Simulation summary

formula  symmetry  theory  nearest neighbours (Cu–Br) [Å]  nearest neighbours (Sr–Br) [Å]  nearest neighbours (K–Br) [Å]
KSrCuBr5  C2/c  r2SCAN+U+rVV10  2.39  2.93  3.17